Calculated properties

Crystal, Case, Theory, Bond length O-Os [Å]
gaseous osmium tetroxide (OsO4), "O atom (bonded to Os; one of 4 alike), free gas-phase molecule", r2SCAN+rVV10, 1.70